formula	symmetry	system	functional	remark	result
alpha-quartz SiO2	No. 154	arsenic–zirconium complex (AsSi–ZrSi), total magnetic moment 0 μB for q = +1 and 1 μB for q = 0	HSE06	one charge is never the lowest (negative U); one vibration describes it poorly; such barriers missed their lab check, and real ones can be far lower	classical thermal barrier for hole capture from the 1D configuration-coordinate model, starting charge state 0 0.34 eV; Marcus hole-capture barrier, q = 0 0.21 eV
cubic Sc2O3	-	vacant scandium site (VSc), Sc site with 6 O ligands, mean bond length 2.12 Å, net spin moment 0 μB when the charge is +1 and 1 μB when it is 0	HSE06	the spin is unsure; may be a broken-symmetry spin state; such barriers missed their lab check, and real ones can be far lower	classical thermal barrier for hole capture from the 1D configuration-coordinate model, starting charge state 0 0.00 eV; Marcus hole-capture barrier, q = 0 0.01 eV
HfZrO4	Pc	Ti on Hf's site, net spin 0 μB at charge 0 and 1 μB at charge -1	DD-r²SCAN	from an extrapolated curve; such barriers missed their lab check, and real ones can be far lower	E_b,n (classical, CC diagram, q = 0 before capture) 0.35 eV
wurtzite AlN	-	osmium-on-aluminum substitution (OsAl), total magnetic moment 1 μB for q = 0 and 2 μB for q = -1	HISS	such barriers missed their lab check, and real ones can be far lower	E_b,n (classical, CC diagram, q = 0 before capture) 0.88 eV; Marcus electron-capture barrier, q = 0 0.80 eV